| formula | symmetry | system | theory | remark | result |
|---|---|---|---|---|---|
| gas-phase reaction Ti(CH2SiMe3)Cl3 → TiCl3 + CH2SiMe3 | - | - | a collision-limit estimate on ωB97M(2)//PBE0-D3(BJ) | not checked against measurements | upper limit of log10 k∞ (k∞ in s⁻¹) at 200 °C -6.7; upper limit of log10 k∞ (k∞ in s⁻¹) at 300 °C -2.0; upper limit of log10 k∞ (k∞ in s⁻¹) at 400 °C 1.2 |
| BiSnK2 | Pbcm, #57 | r2SCAN-optimized geometry with lattice parameters c < a < b | HSE06 + Boltzmann transport with a constant mean free path | the same calculation in r2SCAN missed its lab check; without dispersion, so weakly bound layers or chains may lie too far apart; this method found a gap on its coarse mesh, which may be false; so anisotropic that a polycrystal's value can lie far from the mean; numerically unsure, as it hardly conducts in one direction | apparent carrier density 1/(e·abs(⟨RH⟩)) at 295 K 0.0207 ×10²² cm⁻³ |
| F-loss channel forming RuF2⁻ in DEA to gaseous RuF3 | - | - | B2GP-PLYP-D3(BJ)//ωB97X-D3(BJ) | not checked against measurements | thermochemical threshold at 0 K 1.11 eV |
| α-Al2O3 | - | In_Al, charge +1, spin 1/2, about C1 symmetry, nucleus: Al with 6 O at 1.85 to 1.97 Å, 3.23 Å from the atom with the most spin | DD-PBE0 on HSE06 geometries | - | ²⁷Al quadrupolar coupling constant -2.35 MHz; spin-up minus spin-down electron count in the atom's Voronoi cell -0.003 electrons |
| germanium-doped Hf0.5Zr0.5O2 in the polar Pca2_1 phase, Ge on 6.25% of cation sites | - | at zero stress, single quasirandom Hf15Zr15Ge2O64 supercell without domain walls, tensor axes: 1 long axis, 3 along P (P = 0 in fluorite) | DFT (LDA) | not checked against measurements | elastic stiffness constant C11 358 GPa; elastic stiffness constant C22 392 GPa; elastic stiffness constant C33 391 GPa; elastic stiffness constant C23 138 GPa; elastic stiffness constant C13 117 GPa; elastic stiffness constant C12 144 GPa |
| hydrogen-terminated silicon (111) surface with a single hydrogen atom on every outermost silicon atom | - | ordered monolayer of the alkene C12H7F17 (Si-H* + R-CH=CH2 → Si-CH2CH2R*, R = 1H,1H,2H,2H-perfluorodecyl), 1-molecule cell, 2.61 molecules/nm² | BEEF-vdW on rev-vdW-DF2 geometries | not checked against measurements | reaction energy per molecule relative to the uncoated surface and gas-phase molecules (negative = favorable) -2.03 eV |
| cyclo-CH(SiI2)CHCHCHCH adsorption structure on NiSi(111) with Ni/Si surface termination | - | - | r2SCAN+rVV10//rev-vdW-DF2 | the same calculation in rev-vdW-DF2 missed its lab check | formation energy relative to HI(g), SiH4(g), CH4(g) and H2(g) 2.23 eV |
| Al3Ti | I4/mmm, #139 | O_i, alternative low-energy configuration, O coordinated to 1 Ti and 4 Al, 1.83 Å from the closest Ti site of the defect-free lattice | PBEsol on rescaled r2SCAN geometries | not checked against measurements | energy above the r2SCAN ground-state configuration (O coordinated by 3 Al and 2 Ti, ZPE not included) 0.00 eV |
| Ga16Co3Y4 | P4/mmm, #123 | r²SCAN geometry | r2SCAN+SOC + Boltzmann transport with a constant mean free path | not checked against measurements | transverse Lorentz-force magnetoresistance Δρ/ρ (mean over three axes, B × MFP = 100 T nm) 2.2 %; transverse Lorentz-force magnetoresistance Δρ/ρ (mean over three axes, B × MFP = 1000 T nm) 75 %; longitudinal orbital MR ratio [ρ(B) − ρ(0)]/ρ(0) at Bℓ = 100 T nm, three-axis mean 1.5 %; longitudinal orbital MR ratio [ρ(B) − ρ(0)]/ρ(0) at Bℓ = 1000 T nm, three-axis mean 28 % |
| clean GaN(0001)-(2×2) surface with Ga adatoms | - | neutral Be atom on Ga's site, slab model with a 1.05 nm² lateral cell | r2SCAN+rVV10 | the polar slab has an unscreened field | mean length of the Be atom's bonds to the host (in an adatom's place) 2.27 Å; mean length of the Be atom's bonds to the host (in the top atomic layer (a threefold site)) 1.71 Å; d_mean of the Be–host bonds, Be in the 3rd atomic layer 1.83 angstrom; mean length of the Be atom's bonds to the host (in the fifth atomic layer) 1.82 Å |
| amorphous SiO2 with 4.1 OH per nm² | - | reaction O-H* + Si2H6 → O-SiH2(SiH3)* + H2, 1.45 nm² cell, gas at 10 Pa | transition-state theory on ωB97M-V//r2SCAN+rVV10 | r2SCAN+rVV10 missed its lab check on sticking probabilities; one patch of a glass that a learned potential made; the slab has a lower form | Arrhenius activation energy of the reaction from the adsorbed state at 250 °C 1.66 eV; log10 of the rate constant from the adsorbed state in s⁻¹ at 250 °C -5.3; common logarithm of the rate coefficient for the reverse process (per second) at 250 °C -13.3; decadic logarithm of the reaction probability per incident molecule at 250 °C -16.3 |
| hydroxylated (-111) surface of monoclinic HfO2, bearing 2.3 terminal and 2.3 bridging OH groups per square nanometre | - | reaction O-H* + Ta(NtBu)(NEt2)3 → O-Ta(NtBu)(NEt2)2* + HNEt2 (first ligand exchange), slab model with a 1.31 nm² lateral cell | r2SCAN+rVV10 | not checked against measurements | energy of adsorption before reaction, with negative values for bound states -1.91 eV; net reaction energy including product desorption, from separated reactants to separated products -0.63 eV; E(separated products, best site found) − E(separated reactants) -2.73 eV; energy of the adsorbed products relative to the separated reactants, before desorption -1.86 eV; product desorption energy 1.23 eV |
| Sn at the coincidence interface of Al(111) with Al2-terminated α-Al2O3(0001) | - | area per solute 0.83 nm², supercell with 3:1 surface cells, rotation angle 30°, in-plane strains in Al2O3 of 2.8% and 2.8% | DFT-r2SCAN | not checked against measurements; an idealized interface, with no sites tried inside the Al2O3; the interface's composition is only metastable; the fracture surfaces are metastable; the host has moments that may be an artifact; the conductor would break within itself first | ΔE_seg (free surface) for a solute moving from a bulk Al substitutional site onto the Al fracture surface, negative if bound -1.06 eV |
| Mg-Ta co-doped h-BN-like AlN (16.7% Mg, 8.33% Ta of cation sites), constrained to be planar | - | in-plane lattice fixed to that of wurtzite (0001) at -1% biaxial strain, one Al36Mg8Ta4N48 special quasirandom structure | DFT-PBEsol | not checked against measurements | lattice parameter a 3.157 angstrom; unit-cell edge c 4.477 angstrom |
| decomposition of adsorbed SiBr3Cl to adsorbed SiBr3 and adsorbed Cl on silicon-terminated TiSi(210) (indexed with b < c < a) | - | - | harmonic transition-state theory on RPBE//rev-vdW-DF2 | the path may rise further; only an estimate, as no saddle converged; the reactant is unbound in this method, so this means little | log10 k_fwd (s⁻¹) at 200 °C 8.8; log10 k_fwd (s⁻¹) at 300 °C 9.4; log10 k_fwd (s⁻¹) at 400 °C 9.8 |
| vacant O site in amorphous In–Ga–Zn oxide (In:Ga:Zn = 3:2:1) | - | sample #8, 174 atoms | HISS + transition-state theory with r2SCAN prefactors | a learned potential made the glass; not checked against measurements | Ea(D) of the defect (q = +2, 100–400 °C) 1.53 eV; log10 of the pre-exponential factor of the diffusion coefficient in cm²/s, q = +2, from 100 to 400 °C -1.7 |
| L12 Cu3Pt | - | J ⟂ [001] within the (110) surface plane, single crystal, Fuchs-Sondheimer-type diffuse surfaces with p = 0 | r2SCAN + a Boltzmann size-effect model | not checked against measurements; its bulk resistivity comes from a calculation that missed its lab check | 295 K resistivity of a 5 nm-thick film 15.5 micro-ohm cm; 295 K resistivity of a 10 nm-thick film 9.37 micro-ohm cm; 295 K resistivity of a 20 nm-thick film 6.19 micro-ohm cm |
| IrSi | Pnma | O trapped at a vacancy of Ir | r2SCAN+rVV10 on rescaled r2SCAN geometries | not checked against measurements | log10 of the vacancy-to-host-atom ratio at which half of the oxygen is trapped at 100 °C -32.6; log10 of the vacancy-to-host-atom ratio at which half of the oxygen is trapped at 400 °C -18.0; log10 of the vacancy-to-host-atom ratio at which half of the oxygen is trapped at 800 °C -11.2 |
| the gas-phase reaction Ta(nPr)F4 → TaF4 + nPr | - | - | PBE0-D3(BJ) | - | interatomic distance from tantalum to the carbon atom of the leaving ligand in the reactant 2.124 angstrom; total Wiberg-Mayer bond order to the dissociating ligand 0.94; compliance-based force constant of the bond that breaks 224 N/m; q_Bader(leaving ligand) in the reactant -0.32 e; De (frozen fragment geometries) 355 kJ/mol |
| conversion of adsorbed Mo(NH)Br to adsorbed Mo(HBr)N on Mo/N-terminated β-Mo2N(001) | - | - | r2SCAN+rVV10//rev-vdW-DF2 | the same calculation in rev-vdW-DF2 missed its lab check; a lower path, on which other bonds change too, may exist; only an estimate, as no saddle converged | reaction barrier measured from the adsorbed reactant 2.92 eV |
| zinc-blende SiGe | F-43m | interstitial Mn, an ordered alloy, net spin 5 μB at charge +2 and 4 μB at charge +1 | DFT-HSE06 | such values missed their lab check | emission linewidth at 0 K for hole capture by the +1 charge state 0.11 eV |
| dissociative ionization of gaseous CF3CHFCF3 by electron impact to give CF3CHF + CF3⁺ + 2 e⁻ | - | parent molecule: 1,1,1,2,3,3,3-heptafluoropropane | PBE0-D3(BJ)//ωB97X-D3(BJ) | - | thermochemical threshold at 0 K 12.81 eV |
| gaseous SnEtCl2 | - | name: dichloro(ethyl)tin | binary-encounter-Bethe (BEB) theory on Hartree-Fock orbitals with an ωB97M-V threshold | not checked against measurements | total ionisation cross section σ_ion for 70 eV electrons 15.4 Å²; total ionisation cross section σ_ion for 100 eV electrons 14.6 Å²; total ionisation cross section σ_ion for 200 eV electrons 11.2 Å²; total ionisation cross section σ_ion for 500 eV electrons 6.39 Å²; total ionisation cross section σ_ion for 1000 eV electrons 3.82 Å² |
| gaseous ZnEt(OiPr) | - | name: ethyl(isopropoxo)zinc | ωB97X-D3(BJ) | - | center–ligand internuclear distance R(Zn–C) 1.936 angstrom; internuclear separation R(Zn–O) 1.783 angstrom; C-Zn-O bond angle 176 degrees |